At the r²SCAN level, the NiSi/Si(001) contact, with segregated Cl shows an interface energy of 1.29 J/m².